Computed values

At the G0W0 from r2SCAN level, RbPdCrF6 (F-43m) (start: r²SCAN) shows a band gap by G0W0 from r2SCAN of 4.05 eV, a least direct gap within one spin by G0W0 from r2SCAN of 5.37 eV, a splitting of the conduction edge between the spins by G0W0 from r2SCAN of 1.31 eV and a splitting of the valence edge between the spins by G0W0 from r2SCAN of 1.28 eV.